{"formula": "Σ83 (119)[1-10] symmetric tilt grain boundary in rock-salt ZrN", "xc": "r2SCAN", "minimum N-N distance [angstrom]": 2.97, "minimum N-Zr internuclear distance [angstrom]": 2.02, "minimum Zr-Zr distance [angstrom]": 3.11}